Relaxed structures from a DFT study of interstitial Ar at the 30° Shockley partial in Si (Fd-3m)

They can include metastable forms and reference structures, such as a clean host or a free molecule. Learned potentials proposed many of the starting structures, and made any amorphous part.

The defect in the perfect supercell (ArSi576), relaxed in r2SCAN:
577
Lattice="20.0042 -18.8602 0 20.0042 18.8602 0 0 0 15.3993" pbc="T T T"
Si 19.998 -16.504 0.001
Si 22.218 -15.721 0.002
Si 15.554 -13.359 0
Si 22.195 -13.362 0.012
Si 17.775 -12.574 0.001
Si 24.407 -12.574 0.021
Si 11.113 -10.216 0
Si 17.777 -10.218 0
Si 24.425 -10.214 0.008
Si 13.335 -9.431 0
Si 19.998 -9.43 0.001
Si 26.636 -9.404 0.018
Si 13.337 -7.075 0
Si 20.003 -7.073 0
Si 26.662 -7.05 0.008
Si 8.892 -6.288 0
Si 15.56 -6.291 0
Si 22.225 -6.285 0.001
Si 28.881 -6.245 0.021
Si 8.891 -3.931 0
Si 15.561 -3.935 0
Si 22.226 -3.928 0
Si 28.887 -3.897 0.012
Si 35.568 -3.918 0.001
Si 4.442 -3.151 0.001
Si 11.115 -3.147 0
Si 17.783 -3.146 0
Si 24.447 -3.137 0.001
Si 31.118 -3.132 0.002
Si 4.437 -0.796 0.001
Si 11.115 -0.791 0
Si 17.784 -0.789 0
Si 24.449 -0.781 0
Si 31.117 -0.777 0.001
Si 37.785 -0.783 0.001
Si -0.002 -0.001 0.001
Si 6.659 -0.015 0.001
Si 13.343 -0.017 0.006
Si 20.006 0 0
Si 26.67 0.008 0.001
Si 33.34 0.006 0.001
Si 6.652 2.338 0.003
Si 13.35 2.336 0.009
Si 20.008 2.357 0
Si 26.672 2.363 0
Si 33.339 2.362 0.001
Si 8.879 3.102 0.019
Si 15.568 3.137 0.003
Si 22.229 3.145 0
Si 28.895 3.147 0
Si 35.561 3.145 0
Si 15.583 5.495 0.01
Si 22.232 5.502 0
Si 28.895 5.503 0
Si 17.799 6.286 0.006
Si 24.453 6.29 0
Si 31.117 6.288 0
Si 17.786 8.644 0
Si 24.452 8.646 0
Si 20.007 9.43 0
Si 26.674 9.431 0
Si 13.371 9.455 0.019
Si 13.348 11.809 0.003
Si 20.005 11.787 0
Si 26.673 11.788 0
Si 15.569 12.587 0.001
Si 22.227 12.571 0
Si 22.224 14.927 0
Si 17.785 15.722 0.001
Si 8.849 5.44 0.068
Si 11.203 6.223 0.148
Si 11.156 8.704 0.068
Si 18.887 -15.718 1.927
Si 18.877 -13.361 1.93
Si 25.538 -13.364 1.935
Si 14.443 -12.573 1.925
Si 21.093 -12.574 1.935
Si 14.445 -10.217 1.924
Si 21.102 -10.216 1.93
Si 27.784 -10.217 1.919
Si 10.002 -9.43 1.924
Si 16.667 -9.433 1.925
Si 23.322 -9.429 1.933
Si 10.003 -7.074 1.925
Si 16.671 -7.077 1.924
Si 23.334 -7.07 1.927
Si 30.003 -7.049 1.935
Si 12.225 -6.29 1.924
Si 18.892 -6.288 1.925
Si 25.554 -6.272 1.933
Si 32.231 -6.277 1.928
Si 5.557 -3.932 1.926
Si 12.227 -3.934 1.924
Si 18.894 -3.931 1.924
Si 25.556 -3.916 1.93
Si 32.229 -3.921 1.927
Si 14.451 -3.154 1.926
Si 7.78 -3.148 1.926
Si 21.115 -3.143 1.925
Si 27.776 -3.121 1.935
Si 34.453 -3.139 1.926
Si 1.109 -0.787 1.926
Si 7.779 -0.791 1.926
Si 14.455 -0.8 1.929
Si 21.117 -0.786 1.924
Si 27.779 -0.769 1.93
Si 34.45 -0.782 1.926
Si 3.331 -0.004 1.926
Si 10.007 -0.016 1.931
Si 16.675 -0.006 1.926
Si 23.338 0.003 1.925
Si 30.005 0.007 1.926
Si 36.672 0.001 1.926
Si 10.008 2.337 1.938
Si 3.327 2.354 1.927
Si 16.679 2.352 1.927
Si 23.34 2.36 1.924
Si 30.005 2.363 1.926
Si 36.67 2.358 1.926
Si 5.549 3.138 1.928
Si 12.241 3.103 1.945
Si 18.9 3.142 1.926
Si 25.561 3.148 1.924
Si 32.227 3.146 1.925
Si 18.908 5.5 1.929
Si 25.564 5.505 1.923
Si 32.226 5.503 1.925
Si 14.491 6.285 1.945
Si 21.126 6.288 1.927
Si 27.785 6.289 1.924
Si 14.469 8.645 1.937
Si 21.12 8.645 1.925
Si 27.785 8.646 1.924
Si 16.687 9.431 1.932
Si 23.342 9.432 1.925
Si 16.674 11.79 1.926
Si 23.34 11.788 1.925
Si 18.896 12.575 1.926
Si 25.562 12.572 1.925
Si 18.894 14.932 1.926
Si 21.116 15.716 1.926
Si 30.006 -9.404 1.957
Si 12.298 5.449 2.029
Si 7.755 6.278 1.956
Si 11.112 -10.216 3.849
Si 13.334 -9.432 3.849
Si 26.672 -9.43 3.846
Si 13.337 -7.076 3.849
Si 8.892 -6.289 3.85
Si 15.56 -6.294 3.849
Si 15.563 -3.94 3.849
Si 17.783 -3.148 3.849
Si 17.787 -0.791 3.849
Si 20.008 -0.001 3.849
Si 20.011 2.356 3.849
Si 22.231 3.146 3.849
Si 22.238 5.502 3.849
Si 28.895 5.504 3.849
Si 24.457 6.291 3.849
Si 31.116 6.288 3.849
Si 24.454 8.647 3.849
Si 26.675 9.431 3.849
Si 26.674 11.787 3.85
Si 19.999 -16.504 3.851
Si 22.221 -15.718 3.851
Si 15.549 -13.36 3.851
Si 22.212 -13.361 3.854
Si 17.769 -12.575 3.853
Si 24.433 -12.574 3.856
Si 17.775 -10.218 3.851
Si 24.446 -10.215 3.85
Si 19.995 -9.43 3.853
Si 20.002 -7.073 3.851
Si 26.67 -7.07 3.85
Si 22.223 -6.285 3.851
Si 28.889 -6.271 3.856
Si 8.892 -3.933 3.85
Si 22.225 -3.927 3.85
Si 28.89 -3.915 3.854
Si 35.563 -3.928 3.85
Si 11.117 -3.154 3.852
Si 4.446 -3.144 3.85
Si 24.445 -3.135 3.853
Si 31.116 -3.137 3.851
Si 4.445 -0.787 3.85
Si 11.119 -0.8 3.854
Si 24.448 -0.779 3.851
Si 31.116 -0.78 3.851
Si 37.784 -0.786 3.85
Si -0.003 -0.001 3.85
Si 6.668 -0.003 3.85
Si 13.346 -0.024 3.858
Si 26.668 0.013 3.853
Si 33.338 0.003 3.85
Si 13.352 2.328 3.864
Si 6.667 2.355 3.851
Si 26.671 2.367 3.851
Si 33.337 2.359 3.85
Si 8.892 3.137 3.853
Si 15.569 3.137 3.853
Si 28.894 3.148 3.85
Si 35.559 3.143 3.85
Si 8.892 5.495 3.861
Si 15.591 5.497 3.864
Si 11.116 6.285 3.873
Si 17.807 6.286 3.858
Si 11.119 8.646 3.861
Si 17.797 8.644 3.854
Si 13.342 9.432 3.853
Si 20.015 9.432 3.852
Si 13.338 11.79 3.851
Si 20.008 11.789 3.851
Si 15.561 12.575 3.85
Si 22.23 12.575 3.85
Si 22.228 14.931 3.85
Si 17.781 15.717 3.85
Si 18.887 -15.718 5.775
Si 18.881 -13.361 5.775
Si 25.556 -13.36 5.775
Si 14.44 -12.574 5.775
Si 21.101 -12.574 5.775
Si 14.442 -10.217 5.775
Si 21.111 -10.216 5.775
Si 27.782 -10.215 5.774
Si 10.002 -9.431 5.775
Si 16.664 -9.433 5.775
Si 23.334 -9.429 5.775
Si 10.003 -7.075 5.775
Si 16.67 -7.077 5.775
Si 23.336 -7.071 5.775
Si 30.005 -7.067 5.775
Si 12.226 -6.294 5.775
Si 18.891 -6.288 5.775
Si 25.558 -6.284 5.775
Si 32.229 -6.284 5.775
Si 5.558 -3.93 5.775
Si 12.229 -3.94 5.775
Si 18.893 -3.931 5.775
Si 25.558 -3.925 5.775
Si 32.228 -3.926 5.775
Si 14.454 -3.162 5.775
Si 7.781 -3.146 5.775
Si 21.114 -3.142 5.775
Si 27.778 -3.129 5.775
Si 34.451 -3.142 5.775
Si 1.11 -0.786 5.775
Si 7.781 -0.789 5.775
Si 14.46 -0.81 5.775
Si 21.117 -0.785 5.775
Si 27.78 -0.774 5.775
Si 34.45 -0.784 5.775
Si 3.333 -0.001 5.775
Si 10.005 -0.008 5.775
Si 16.677 -0.008 5.775
Si 23.337 0.006 5.775
Si 30.004 0.006 5.775
Si 36.672 0 5.775
Si 10.006 2.349 5.775
Si 3.331 2.356 5.775
Si 16.681 2.35 5.775
Si 23.34 2.362 5.775
Si 30.004 2.362 5.775
Si 36.67 2.357 5.775
Si 5.554 3.142 5.775
Si 12.23 3.133 5.775
Si 18.903 3.141 5.775
Si 32.226 3.145 5.775
Si 25.561 3.151 5.775
Si 12.234 5.495 5.775
Si 18.92 5.498 5.775
Si 25.564 5.507 5.775
Si 32.224 5.502 5.775
Si 7.777 6.286 5.775
Si 14.459 6.286 5.775
Si 21.135 6.289 5.775
Si 27.786 6.29 5.775
Si 14.456 8.644 5.775
Si 21.127 8.646 5.775
Si 27.785 8.646 5.775
Si 10.002 9.432 5.775
Si 16.679 9.431 5.775
Si 23.346 9.433 5.775
Si 16.673 11.789 5.775
Si 23.342 11.789 5.775
Si 18.896 12.575 5.775
Si 25.564 12.574 5.775
Si 18.893 14.932 5.775
Si 21.116 15.717 5.775
Si 19.999 -16.504 7.699
Si 22.221 -15.718 7.698
Si 15.549 -13.36 7.698
Si 22.212 -13.361 7.695
Si 17.769 -12.574 7.697
Si 24.433 -12.574 7.693
Si 11.112 -10.216 7.7
Si 17.775 -10.218 7.698
Si 24.446 -10.215 7.699
Si 13.334 -9.432 7.701
Si 19.995 -9.43 7.696
Si 26.671 -9.43 7.703
Si 13.337 -7.076 7.701
Si 20.002 -7.073 7.699
Si 26.67 -7.069 7.699
Si 8.892 -6.289 7.7
Si 15.56 -6.294 7.701
Si 22.223 -6.285 7.698
Si 28.889 -6.271 7.693
Si 8.892 -3.933 7.699
Si 15.563 -3.94 7.701
Si 22.225 -3.927 7.699
Si 28.89 -3.915 7.695
Si 35.563 -3.928 7.699
Si 11.117 -3.154 7.698
Si 4.446 -3.144 7.699
Si 17.784 -3.148 7.7
Si 24.445 -3.135 7.696
Si 31.116 -3.137 7.698
Si 4.445 -0.787 7.699
Si 11.119 -0.8 7.695
Si 17.787 -0.791 7.7
Si 24.448 -0.779 7.698
Si 31.116 -0.78 7.699
Si 37.784 -0.786 7.699
Si -0.003 -0.001 7.699
Si 6.668 -0.003 7.699
Si 13.346 -0.024 7.692
Si 20.008 -0.001 7.7
Si 26.668 0.013 7.697
Si 33.338 0.003 7.699
Si 13.352 2.329 7.686
Si 6.667 2.355 7.699
Si 20.011 2.356 7.7
Si 26.671 2.367 7.699
Si 33.337 2.359 7.699
Si 8.892 3.137 7.696
Si 15.569 3.137 7.697
Si 22.231 3.146 7.7
Si 28.894 3.148 7.7
Si 35.559 3.143 7.699
Si 8.891 5.495 7.688
Si 15.591 5.497 7.686
Si 22.238 5.502 7.701
Si 28.895 5.504 7.7
Si 11.116 6.285 7.677
Si 17.807 6.286 7.692
Si 24.457 6.291 7.701
Si 31.116 6.288 7.7
Si 11.119 8.646 7.688
Si 17.797 8.644 7.695
Si 24.454 8.647 7.701
Si 13.342 9.432 7.696
Si 20.015 9.432 7.697
Si 26.675 9.431 7.7
Si 13.338 11.79 7.699
Si 20.008 11.789 7.699
Si 26.674 11.787 7.7
Si 15.561 12.575 7.699
Si 22.23 12.575 7.699
Si 22.228 14.931 7.699
Si 17.781 15.717 7.699
Si 12.297 5.449 9.521
Si 18.887 -15.718 9.623
Si 18.876 -13.361 9.619
Si 25.538 -13.364 9.615
Si 14.443 -12.573 9.625
Si 21.093 -12.574 9.614
Si 14.445 -10.217 9.625
Si 21.102 -10.216 9.619
Si 27.784 -10.216 9.629
Si 10.002 -9.43 9.625
Si 16.667 -9.433 9.625
Si 23.322 -9.429 9.617
Si 30.006 -9.404 9.593
Si 10.003 -7.074 9.625
Si 16.671 -7.077 9.626
Si 23.334 -7.07 9.623
Si 30.003 -7.05 9.615
Si 12.225 -6.29 9.625
Si 18.892 -6.288 9.625
Si 25.554 -6.272 9.617
Si 32.231 -6.277 9.622
Si 5.557 -3.932 9.624
Si 12.227 -3.934 9.625
Si 18.894 -3.931 9.625
Si 25.556 -3.916 9.619
Si 32.229 -3.921 9.623
Si 14.451 -3.154 9.623
Si 7.78 -3.148 9.624
Si 21.115 -3.143 9.625
Si 27.776 -3.121 9.615
Si 34.453 -3.139 9.624
Si 1.109 -0.787 9.623
Si 7.779 -0.791 9.623
Si 14.455 -0.8 9.621
Si 21.117 -0.786 9.625
Si 27.779 -0.769 9.62
Si 34.45 -0.782 9.623
Si 3.331 -0.004 9.623
Si 10.007 -0.016 9.618
Si 16.675 -0.006 9.623
Si 23.338 0.003 9.625
Si 30.005 0.007 9.623
Si 36.672 0.001 9.624
Si 10.008 2.337 9.612
Si 3.327 2.354 9.622
Si 16.679 2.352 9.622
Si 23.34 2.36 9.625
Si 30.005 2.363 9.624
Si 36.67 2.357 9.623
Si 5.549 3.138 9.621
Si 12.241 3.103 9.604
Si 18.9 3.142 9.623
Si 25.561 3.148 9.625
Si 32.227 3.146 9.624
Si 18.908 5.5 9.621
Si 25.564 5.505 9.626
Si 32.226 5.503 9.625
Si 7.755 6.278 9.593
Si 14.491 6.285 9.604
Si 21.127 6.288 9.623
Si 27.785 6.289 9.626
Si 14.469 8.645 9.612
Si 21.12 8.645 9.625
Si 27.785 8.646 9.625
Si 16.687 9.431 9.618
Si 23.342 9.432 9.625
Si 16.674 11.79 9.623
Si 23.34 11.788 9.624
Si 18.896 12.575 9.624
Si 25.562 12.572 9.624
Si 18.894 14.932 9.624
Si 21.116 15.716 9.624
Si 11.203 6.223 11.402
Si 19.998 -16.505 11.548
Si 22.218 -15.721 11.547
Si 15.554 -13.359 11.549
Si 22.195 -13.362 11.537
Si 17.775 -12.574 11.549
Si 24.406 -12.574 11.528
Si 11.113 -10.216 11.55
Si 17.777 -10.218 11.549
Si 24.425 -10.214 11.541
Si 13.335 -9.431 11.55
Si 19.998 -9.43 11.548
Si 26.636 -9.404 11.531
Si 13.337 -7.075 11.55
Si 20.003 -7.073 11.549
Si 26.662 -7.05 11.541
Si 8.892 -6.288 11.55
Si 15.56 -6.291 11.55
Si 22.225 -6.285 11.549
Si 28.881 -6.245 11.528
Si 8.891 -3.931 11.549
Si 22.227 -3.928 11.549
Si 28.886 -3.897 11.537
Si 35.568 -3.918 11.549
Si 4.442 -3.151 11.549
Si 11.115 -3.147 11.55
Si 17.783 -3.146 11.55
Si 24.447 -3.137 11.548
Si 31.118 -3.132 11.547
Si 4.437 -0.796 11.549
Si 11.115 -0.791 11.55
Si 17.784 -0.789 11.55
Si 24.449 -0.781 11.549
Si 31.117 -0.777 11.548
Si 37.785 -0.783 11.549
Si -0.002 -0.001 11.548
Si 6.659 -0.015 11.549
Si 13.343 -0.017 11.544
Si 20.006 0 11.55
Si 26.67 0.008 11.549
Si 33.34 0.006 11.549
Si 6.652 2.338 11.546
Si 13.35 2.336 11.54
Si 20.008 2.357 11.55
Si 26.672 2.363 11.55
Si 33.339 2.362 11.549
Si 8.879 3.102 11.531
Si 15.568 3.137 11.546
Si 22.229 3.145 11.55
Si 28.895 3.147 11.55
Si 35.561 3.145 11.549
Si 8.849 5.44 11.482
Si 15.583 5.495 11.54
Si 17.799 6.286 11.544
Si 31.117 6.288 11.55
Si 17.786 8.644 11.55
Si 24.452 8.646 11.55
Si 11.156 8.704 11.482
Si 20.007 9.43 11.55
Si 26.674 9.431 11.55
Si 13.371 9.455 11.531
Si 13.348 11.809 11.546
Si 20.005 11.787 11.549
Si 26.673 11.788 11.55
Si 15.569 12.586 11.549
Si 22.227 12.571 11.549
Si 22.224 14.927 11.549
Si 17.785 15.721 11.549
Si 15.561 -3.935 11.55
Si 22.232 5.502 11.55
Si 28.895 5.503 11.55
Si 24.453 6.29 11.55
Si 18.891 -15.716 13.474
Si 18.885 -13.359 13.474
Si 25.423 -13.408 13.474
Si 14.444 -12.573 13.474
Si 21.105 -12.573 13.474
Si 14.446 -10.217 13.474
Si 21.107 -10.216 13.474
Si 27.698 -10.156 13.474
Si 10.002 -9.43 13.474
Si 16.668 -9.432 13.474
Si 23.328 -9.428 13.474
Si 30.006 -9.238 13.474
Si 10.003 -7.073 13.474
Si 16.671 -7.076 13.474
Si 23.335 -7.07 13.474
Si 30.006 -6.926 13.474
Si 12.226 -6.289 13.474
Si 18.892 -6.288 13.474
Si 25.555 -6.277 13.474
Si 32.255 -6.246 13.474
Si 5.556 -3.931 13.474
Si 12.226 -3.933 13.474
Si 18.894 -3.931 13.474
Si 25.558 -3.92 13.474
Si 32.243 -3.898 13.474
Si 7.78 -3.146 13.474
Si 14.45 -3.15 13.474
Si 21.116 -3.143 13.474
Si 27.78 -3.131 13.474
Si 34.464 -3.124 13.474
Si 1.101 -0.796 13.474
Si 7.779 -0.789 13.474
Si 14.452 -0.793 13.474
Si 21.117 -0.786 13.474
Si 27.782 -0.776 13.474
Si 34.456 -0.771 13.474
Si 3.32 -0.019 13.474
Si 10.003 0 13.474
Si 16.673 -0.004 13.474
Si 23.338 0.003 13.474
Si 30.006 0.006 13.474
Si 36.678 0.007 13.474
Si 3.31 2.333 13.474
Si 10.003 2.359 13.474
Si 16.676 2.354 13.474
Si 23.34 2.36 13.474
Si 30.006 2.362 13.474
Si 36.673 2.362 13.474
Si 5.528 3.105 13.474
Si 12.249 3.103 13.474
Si 18.897 3.143 13.474
Si 25.561 3.148 13.475
Si 32.228 3.146 13.474
Si 12.307 5.442 13.475
Si 18.901 5.5 13.475
Si 25.563 5.504 13.475
Si 32.227 5.502 13.474
Si 7.599 6.223 13.474
Si 14.493 6.277 13.474
Si 21.121 6.288 13.475
Si 27.785 6.289 13.475
Ar 9.997 7.077 13.475
Si 14.445 8.642 13.474
Si 21.119 8.645 13.474
Si 27.785 8.646 13.474
Si 16.669 9.428 13.475
Si 23.34 9.431 13.474
Si 16.671 11.788 13.474
Si 23.339 11.788 13.474
Si 18.893 12.571 13.474
Si 25.562 12.572 13.475
Si 18.89 14.928 13.474
Si 21.111 15.709 13.474
